Calculated properties

tetragonal Hf3Ge2 (hafnium germanide) in P4/mbm, (001) biaxial strain, ε = -3.6%
functional: rSCAN
near-Fermi-level density of states (DOS, window half-width ≈ 0.2 eV): 0.616 states/eV per atom